transition-state theory on rev-vdW-DF2//r2SCAN+rVV10 run on amorphous SiO2 surface bearing 4.1 OH groups per nm², reaction O-H* + O-AlMe(OiPr)* → (O)2Al(OiPr)* + CH4 (later ligand exchange; following O-H* + AlMe2(OiPr) → O-AlMe(OiPr)* + CH4; the grafted Al is bonded to one O and one OH of the surface), 1.45 nm² cell (remark: r2SCAN+rVV10 missed its lab check on barriers; a higher saddle may lie on the way; one patch of a glass that a learned potential made) finished: log10 of the rate constant of crossing the barrier in s⁻¹ (100 °C) = 0.7, log10 of the rate constant of crossing the barrier in s⁻¹ (200 °C) = 3.2, log10 of the rate constant of crossing the barrier in s⁻¹ (300 °C) = 4.7, log10 of the rate constant of crossing the barrier in s⁻¹ (400 °C) = 5.9
transition-state theory on r2SCAN+rVV10 run on otherwise H-covered Si(001)-2×1, reaction SiHCl* → Si* + HCl(g) (elimination from an adsorbed fragment; the group's Cl leaves with one of its own H atoms) bridging the two atoms of one dimer (Si and Si), 2.36 nm² cell (remark: not checked against measurements) finished: log10 of the rate constant of crossing the barrier in s⁻¹ (400 °C) = -5.2, log10 of the rate constant of crossing the barrier in s⁻¹ (600 °C) = -0.8, log10 of the rate constant of crossing the barrier in s⁻¹ (800 °C) = 2.0, log10 of the rate constant of crossing the barrier in s⁻¹ (1000 °C) = 3.9
transition-state theory on HSE06-D3(BJ)//r2SCAN+rVV10 run on clean (110) surface of InP, reaction AsH2C(CH3)3(g) → AsHC(CH3)3* + H* (dissociative adsorption; AsHC(CH3)3 goes to the In atom and H to the P atom) at two bonded surface atoms (bare In and bare P), 1.47 nm² cell (remark: r2SCAN+rVV10 missed its lab check on barriers) finished: log10 of the rate constant of crossing the barrier in s⁻¹ (from the adsorbed state, 400 °C) = 4.4, log10 of the rate constant of crossing the barrier in s⁻¹ (from the adsorbed state, 550 °C) = 6.0, log10 of the rate constant of crossing the barrier in s⁻¹ (from the adsorbed state, 700 °C) = 7.0
transition-state theory on HSE06-D3(BJ)//r2SCAN+rVV10 with a ωB97M-V cluster correction run on dimer-reconstructed (100) face of Si0.5Ge0.5 with OH bound to each dimer's silicon atom and H to its germanium partner, alternating sides along the row, etch step (*Ge)(*GeH)(*Si)Si(OH) + H2O(g) + H2O(g) → (*Ge)(*Si)Si(OH)2 + *GeH2 + H2O(g) (H2O breaking the Si-Ge dimer bond, with a second H2O as the proton's relay), at the Si that starts bonded to O at 1.66, Si at 2.36, Ge at 2.40 and Ge at 2.46 Å, whose 2.46 Å bond breaks, 1.22 nm² cell (remark: r2SCAN+rVV10 missed its lab check on barriers; a higher saddle may lie on the way; one random arrangement of the alloy) finished: log10 of the rate constant of crossing the barrier in s⁻¹ (from the adsorbed state, 25 °C) = -6.4, log10 of the rate constant of crossing the barrier in s⁻¹ (from the adsorbed state, 250 °C) = 0.9, log10 of the rate constant of crossing the barrier in s⁻¹ (from the adsorbed state, 600 °C) = 4.6
transition-state theory on rev-vdW-DF2//r2SCAN+rVV10 run on six-coordinate site of α-AlF3(01-12), ligand transfer F* + AlCl(CH3)2 → Cl* + AlF(CH3)2, which hands Cl to a top Al atom (originally bonded to 6 F), 1.92 nm² cell (remark: r2SCAN+rVV10 missed its lab check on barriers; a higher saddle may lie on the way; a lower path may exist; the products lie above the transition state) finished: log10 of the rate constant of crossing the barrier in s⁻¹ (from the adsorbed state, 150 °C) = -1.4, log10 of the rate constant of crossing the barrier in s⁻¹ (from the adsorbed state, 250 °C) = 1.2, log10 of the rate constant of crossing the barrier in s⁻¹ (from the adsorbed state, 350 °C) = 3.0
transition-state theory on rev-vdW-DF2//r2SCAN+rVV10 run on β-phase Si3N4(0001) with surface group densities of 6.0 nm⁻² (NH2) and 6.0 nm⁻² (NH), reaction N-HfCl3* + N2H4 → N-HfCl2(NHNH2)* + HCl (co-reactant's ligand exchange; following N-H* + HfCl4 → N-HfCl3* + HCl; the grafted Hf is bonded to one N and three NH2 of the surface), 1.50 nm² cell (remark: r2SCAN+rVV10 missed its lab check on barriers; a higher saddle may lie on the way; the products lie above the transition state) finished: log10 of the rate constant of crossing the barrier in s⁻¹ (from an intermediate, 300 °C) = 4.1, log10 of the rate constant of crossing the barrier in s⁻¹ (from an intermediate, 400 °C) = 5.4
transition-state theory on r2SCAN+rVV10 run on bare Ge(100) surface with buckled (asymmetric) dimers ordered p(2×2), reaction MoO2Cl2 → MoO2Cl* + Cl* (dissociative adsorption), 1.28 nm² cell (remark: this method missed its lab check on barriers) finished: log10 of the rate constant of crossing the barrier in s⁻¹ (from the adsorbed state, 100 °C) = 11.0, log10 of the rate constant of crossing the barrier in s⁻¹ (from the adsorbed state, 200 °C) = 11.4, log10 of the rate constant of crossing the barrier in s⁻¹ (from the adsorbed state, 300 °C) = 11.6, log10 of the rate constant of crossing the barrier in s⁻¹ (from the adsorbed state, 400 °C) = 11.8
transition-state theory on RPBE//r2SCAN+rVV10 run on InGaZnO4 (amorphous, OH coverage 6.9 nm⁻²), reaction O-H* + InCl3 → O-InCl2* + HCl (first ligand exchange), 1.16 nm² cell (remark: r2SCAN+rVV10 missed its lab check on barriers; a lower path may exist; one patch of a glass that a learned potential made; the products lie above the transition state) finished: log10 of the rate constant of crossing the barrier in s⁻¹ (from the adsorbed state, 100 °C) = 0.2, log10 of the rate constant of crossing the barrier in s⁻¹ (from the adsorbed state, 200 °C) = 3.0, log10 of the rate constant of crossing the barrier in s⁻¹ (from the adsorbed state, 300 °C) = 4.8, log10 of the rate constant of crossing the barrier in s⁻¹ (from the adsorbed state, 400 °C) = 6.1